Simulation summary

* intermetallic YNiAl in Pnma: r²SCAN stiffness coefficient c$_{11}$ 141 GPa, stiffness coefficient c$_{12}$ 66.2 GPa, stiffness coefficient c$_{13}$ 79.8 GPa, stiffness coefficient c$_{22}$ 161 GPa, stiffness coefficient c$_{23}$ 82.2 GPa, stiffness coefficient c$_{33}$ 136 GPa
* pyrochlore Gd$_{2}$Ge$_{2}$O$_{7}$: r²SCAN splitting between the top valence band and the next same-spin band 0.16 eV
* barium lead manganese selenide BaPb$_{2}$MnSe$_{4}$ in Cmcm: r2SCAN+rVV10 barycentre of the filled part of the Mn 3d band referenced to the valence band edge E$_{v}$ -3.30 eV, per-atom electron population of the occupied Se(4p) states 4.9, barycentre of the filled part of the Se 4p band referenced to the valence band edge E$_{v}$ -2.54 eV
* scandium rhodium arsenide ScRhAs in P$\bar{6}$2m: r²SCAN (remark: metallic, and in good metals electrons carry most of the heat) K/μ 2.38, longitudinal sound velocity 5.71 km s⁻¹, shear-wave speed c$_{s}$ 2.96 km s⁻¹, average elastic wave velocity v$_{m}$ 3.31 km s⁻¹, Debye temperature 389 K, minimum lattice thermal conductivity 1.0 W/m-K
* CsCl-type HfRh: r²SCAN ε″ (interband, 3 eV) 7.7, ε″ (interband, 5 eV) 13
* intermetallic Ba$_{3}$In$_{2}$Sn$_{7}$ in R$\bar{3}$m: r²SCAN ρλ product along the least favorable axis 28.3 ×10⁻¹⁶ Ω m²
* intermetallic PdCu$_{2}$Au$_{6}$ in C2/m: r²SCAN average volume per atom 15.9 Å3/atom
* C$_{16}$H$_{48}$Si$_{8}$ in P$\bar{1}$: r2SCAN+rVV10 mean Si Bader volume 13.5 Å3, mean C Bader volume 14.4 Å3, mean H Bader volume 7.4 Å3
* NaNpMoO6 in P-31c: HSE computed minimum vertical gap between the valence and conduction bands 1.94 eV
* strontium lead bromide SrPb$_{2}$Br$_{6}$ in C2/m: r2SCAN+rVV10 computed E$_{g}$^dir (with SOC) 2.96 eV
* calcium manganese cobalt phosphide CaMnCoP$_{2}$ in I$\bar{4}$m2: r²SCAN Ca local moment 0.03 μ_B, Mn local moment 2.81 μ_B, Co local moment -1.16 μ_B, P local moment -0.07 μ_B
* thallium indium neptunium bromide Tl$_{2}$InNpBr$_{8}$ in P2/m: r2SCAN+U spontaneous magnetization 0.10 T
* rubidium neptunium plutonium sulfide Rb$_{4}$NpPu$_{3}$S$_{8}$ in R$\bar{3}$m: r2SCAN+rVV10 magnitude of m$_{s}$(Np) with SOC 3.42 μ_B, magnitude of m$_{s}$(Pu) with SOC 4.61 μ_B, net μ$_{spin}$ (SOC) 18.41 μB per formula unit
* C$_{26}$H$_{22}$Ag$_{2}$F$_{14}$O$_{4}$S$_{2}$ in P$\bar{1}$: r2SCAN+rVV10 K$_{0}$ 14 GPa
* intermetallic Ag$_{6}$SnBi in Pmm2: r²SCAN R(450 nm) 62 %, R(550 nm) 65 %, R(633 nm) 68 %, R(650 nm) 68 %
* K$_{2}$HfCl$_{2}$F$_{4}$ in C2/m: r²SCAN average volume per atom 20.4 Å3/atom
* Nb$_{2}$CSe$_{2}$ in R$\bar{3}$m: r2SCAN+rVV10 volume-normalised absorption cross-section of a small spherical particle in water over 400–700 nm 12 μm²/μm³, volume-normalised absorption cross-section of a small spherical particle in water over 700–1350 nm 6.3 μm²/μm³
* ordered AgTa$_{0.5}$Nb$_{0.5}$O$_{3}$ in P4/mmm: r²SCAN m$_{e}$* (∥ ab) 0.32 m₀
* intermetallic WMnRuGa in F$\bar{4}$3m: r²SCAN avg. Bader charge (W) 0.57 e, avg. Bader charge (Mn) 0.05 e, avg. Bader charge (Ru) -0.90 e, avg. Bader charge (Ga) 0.28 e
* Ba4InO2 in Ima2: r2SCAN+rVV10 avg. Bader charge (Ba) 1.24 e, avg. Bader charge (In) -2.05 e, avg. Bader charge (O) -1.45 e
* intermetallic Ca$_{4}$SnBi$_{2}$ in C2/m: r2SCAN+rVV10 average volume per atom 32.8 Å3/atom
* Na$_{4}$(O$_{2}$)F$_{5}$ in C2/m: r2SCAN shifted to the HSE06 gap computed optical absorption onset relative to E$_{g}$ 0.22 eV, energy at which direct absorption first reaches 10 per micrometre 2.83 eV, α at 589 nm (direct transitions only) 0.060 per μm, ideal solar cell efficiency η (thickness L = 0.5 μm, direct absorption) 11.7 %
* intermetallic Sc$_{4}$Pd$_{2}$CuAl in R$\bar{3}$m: r²SCAN V$_{zz}$(Pd) -0.02 ×10²¹ V/m², V$_{zz}$(Cu) 0.66 ×10²¹ V/m², EFG asymmetry parameter η at the Cu site 0.00, abs(C$_{Q}$) for Cu 3.53 MHz, maximum copper nuclear quadrupole resonance (NQR) frequency 1.77 MHz, V$_{zz}$(Al) -0.54 ×10²¹ V/m²
* rubidium copper tantalum telluride RbCu$_{2}$TaTe$_{4}$ in Ama2: r2SCAN+rVV10 per-atom electron population of the occupied Rb(4p) states 6.0, barycentre of the filled part of the Rb 4p band referenced to the valence band edge E$_{v}$ -11.59 eV, per-atom electron population of the occupied Cu(3d) states 9.8, barycentre of the filled part of the Cu 3d band referenced to the valence band edge E$_{v}$ -2.54 eV, per-atom electron population of the occupied Ta(5d) states 4.0, barycentre of the filled part of the Ta 5d band referenced to the valence band edge E$_{v}$ -2.61 eV